DFT results

Crystal	Symmetry	Case	Theory	Remark	Result
Y₂FeAlO₆	Fm-3m	pressure: 10 GPa	PBE	-	density of states within about 0.2 eV of the Fermi level 0.370 states/eV per atom; spin polarisation near the Fermi level -99.99 %; largest spin moment on one atom 0.801 μB
BiSb₂Se₃	P3m1	lattice parameters set to BiSb₂Te₃ values	PBE+D3(BJ)	doubtful	density of states within about 0.4 eV of the Fermi level 0.146 states/eV per atom
VMoSe₅	I4mm	-	PBEsol	-	density of states within about 0.2 eV of the Fermi level 0.674 states/eV per atom
Ti₂NbVO₈	Cm	(001)-plane biaxial strain: -2%	PET-OMat-S+D3(BJ) (machine-learned potential)	-	energy relative to the unstrained cell 10.68 meV/atom; mean in-plane stress, positive in tension -6.756 GPa